1. atomic H adsorbed on fluorinated monoclinic HfO2(001), with 7.6 bridging F per nm², θ = 0.95 nm⁻²: r²SCAN+rVV10 (remark: one of several forms of this termination; the surface is metastable, as it has a lower form) deformation energy of the substrate 1.63 eV, adsorbate-slab interaction energy, excluding deformation energies -2.45 eV, dispersion component of the adsorption energy from the nonlocal correlation functional -0.07 eV, change in zero-point vibrational energy on adsorption 0.29 eV, harmonic wavenumber of the highest-frequency adsorbate mode 3735 cm^-1
2. HfCp(NMe2)3 adsorbed on bare Si(100), with buckled dimers (p(2×2)), coverage 0.85 per nm², intact: r²SCAN+rVV10 (remark: partly dissociated, with a bond stretched by over 18%) deformation energy of the substrate 1.03 eV, deformation energy of the adsorbate 3.38 eV, adsorbate-slab interaction energy, excluding deformation energies -7.62 eV, dispersion component of the adsorption energy from the nonlocal correlation functional -0.92 eV